Ba2PtCl2 in P-3m1 by HSE06 hybrid DFT -> computed lowest direct bandgap 3.16 eV